{"formula": "Bi2O3", "sg": "Pbcn", "case": "(010) surface", "xc": "r2SCAN", "specific surface energy [J m-2]": 0.27}
{"formula": "tin(II) telluride (SnTe)", "sg": "P2_13", "case": "(201) surface plane", "xc": "r2SCAN+rVV10", "remark": "perhaps lowered by a distortion", "specific surface energy [J m-2]": 0.37}
{"formula": "potassium niobate (KNbO3)", "sg": "Pm-3m", "case": "(211) surface plane", "xc": "r2SCAN", "specific surface energy [J m-2]": 0.84}
{"formula": "MoGaAl(118) surface", "sg": "I4_1/amd", "xc": "r2SCAN", "specific surface energy [J m-2]": 2.11}